Computed values

## GaBr2 (Cm, no. 8), fixed GaI2 cell
r²SCAN results
remark: doubtful
average electron effective mass: 1.19 m_0

## Sr3Ge2O7 (I4/mmm, no. 139), +3% axial strain in the [110] direction
PBEsol results
average electron effective mass: 0.34 m_0

## CrCo2PdN (P4/mmm, no. 123), +2.4% axial strain in the [001] direction
HSE03 results
magnetic moment: 1.45 μB/atom

## Y3IrAl3SnGe (P-6, no. 174), -1.5% axial strain in the [11-20] direction
MACE-MPA-0 (machine-learned potential) results
strain energy per atom: 1.397 meV atom⁻¹
uniaxial stress (+ tensile, − compressive): -1.448 GPa